Calculated properties

| compound | system | functional | remark | result |
|---|---|---|---|---|
| Cu(111) (clean surface) | ordered monolayer of the phosphonic acid C8H19O3P (R-PO(OH)2 → RPO3H* + ½ H2, R = octyl), surface density 4.55 molecules per nm², 1 in each cell | rev-vdW-DF2 | this kind of calculation missed its lab check; such changes were mostly too negative | work function shift relative to the uncoated surface -1.15 eV |
| W(110) (clean surface) | ordered monolayer of the phosphonic acid C10H6F17O3P (R-PO(OH)2 → RPO3* + H2, R = 1H,1H,2H,2H-perfluorodecyl), surface density 3.54 molecules per nm², 1 in each cell | optB88-vdW on rev-vdW-DF2 geometries | this kind of calculation missed its lab check; such changes were mostly too negative; noisy by about 0.05 eV | work function shift relative to the uncoated surface 0.34 eV |
| clean monoclinic HfO$_2$(001) | ordered monolayer of the phosphonic acid C6H7O3P (R-PO(OH)2 → RPO3H* + H*, R = phenyl, H* on a surface anion), surface density 3.79 molecules per nm², 2 in each cell | rev-vdW-DF2 | this kind of calculation missed its lab check; such changes were mostly too negative; includes a rearrangement of the surface | work function shift ΔΦ on coating (vacuum-level step, excluding band bending) -1.77 eV |
| Mo(110) (clean surface) | ordered monolayer of the phosphonic acid C8H19O3P (R-PO(OH)2 → RPO3H* + ½ H2, R = octyl), surface density 3.58 molecules per nm², 1 in each cell | rev-vdW-DF2 | this kind of calculation missed its lab check; such changes were mostly too negative | work function shift relative to the uncoated surface -1.80 eV |